| Crystal | Space group | System | Method | Remark | Result |
|---|---|---|---|---|---|
| low quartz (silicon(IV) oxide) | - | defect pair of substitutional Mg on the Si site and a Cu interstitial | HSE06 | Mg_Si–Cu_i(0) can rearrange into a lower defect; Mg_Si–Cu_i can rearrange into a lower defect | net spin moment at charge 0 1 μB |
| PbSnI4 | C2/m, #12 | - | r2SCAN+rVV10 | - | E_exf per unit area 11.7 meV/Å²; per-atom exfoliation energy 69 meV atom⁻¹; monolayer ionization energy 6.14 eV |
| (10-1) Ca2Sb2S5 surface | P21/c, #14 | Ca-terminated, with S beneath | r2SCAN+rVV10 | - | E_CBM − E_SS (lowest unoccupied surface state) 0.14 eV; directionally averaged tensile surface stress 0.4 N/m |
| SbAs3Se6 | P21/m, #11 | antisite Se on the Sb sublattice, at the chemical potential limit most favorable to the defect | r2SCAN+rVV10 with HSE06 band edges | - | defect formation energy with E_F halfway between the VBM and CBM 0.41 eV |
| (010) C12H8N4S4Zn surface | C2/c, #15 | terminated by 2 S (out of C2H2S2), with 2 C (out of C2H2), 2 N (out of ZnN2), 2 S, Zn (out of ZnN2), 2 H, 2 H (out of C2H2), 2 C, 2 C, 2 N, 2 C, C2H2 (out of C2H2S2) and 2 H beneath | r2SCAN+rVV10 | - | position of filled surface states above the valence band edge 0.77 eV; directionally averaged tensile surface stress 0.0 N/m |
| Cu2ZrF8 | I222, #23 | - | r2SCAN | - | computed VBM–CBM gap 2.09 eV |
| Al6Ge5 | R-3c, #167 | substitutional P on the Ge site, Wyckoff position 12c at (0, 0, 0.14), growth conditions giving the defect its lowest formation energy | r2SCAN with HSE06 band edges | - | defect formation energy with E_F halfway between the VBM and CBM 0.88 eV |
| Sr4Hf3SnO12 | P-1 | Hf vacancy, site 1b at 0 0 0.5 | r2SCAN with HSE06 band edges | - | (3−/4−) level relative to the valence band maximum 1.95 eV; (3−/4−) level's depth below the conduction band minimum 3.98 eV |